When a (011)-oriented surface of orthorhombic Cs3HgCl5 (space group Pnma, orthorhombic) (top layer Cl, then Cl and Hg) is calculated with r2SCAN+rVV10, the surface energy per unit area is 0.21 J/m^2.
We ran DFT (r2SCAN) on a (110)-oriented surface of Heusler LaCu2In (top layer LaCu2In, then LaCu2In) and found that its surface energy per unit area is 1.04 J/m^2.
We ran DFT (r2SCAN) on a (121)-oriented surface of orthorhombic YScS3 (space group Pnma, orthorhombic) (top layer S, then 2 S, S and S) and found that its surface energy per unit area is 0.71 J/m^2.
When the (100) surface of NaLi3Ge2 (space group Pnma) (ending in Na over Li) is calculated with DFT (r2SCAN), the surface energy per unit area is 0.50 J/m^2.